- BPSG with an atomic ratio B:P:Si = 3:2:14 (modeled as Si₂₈B₆P₄O₇₅), one Ne atom, lowest-energy site in one cell, centered 2.92 Å from the nearest atom of the pristine glass, shortest contact Ne–O 2.93 Å: r2SCAN+rVV10 (remark: not checked against measurements; the glass is a bond-switching model) E_sol (vs. free gas, < 0 if bound) -0.15 eV, ZPE correction to the solution energy 0.01 eV
- dititanium nitride (Ti₂N) (P4₂/mnm), point defect Niᵢ: r2SCAN meta-GGA (remark: not checked against measurements) heat of solution of Ni from bulk nickel 2.55 eV
- niobium mononitride (NbN) (P-6m2), point defect Ru_Nb: RPBE on r2SCAN geometries (remark: not checked against measurements) heat of solution of ruthenium (references: bulk Ru and bulk Nb) 3.51 eV
- nickel monoaluminide (NiAl) (Pm-3m), F bound to the Ni vacancy, F coordination: 2 Al, incl. E_f(V_Ni) vs. elemental Ni, F source: HF, H₂ released: PBEsol on rescaled r2SCAN geometries (remark: not checked against measurements) heat of solution without zero-point correction 2.08 eV, solution energy with zero-point vibrational energy (ZPVE) evaluated at the r2SCAN level 2.01 eV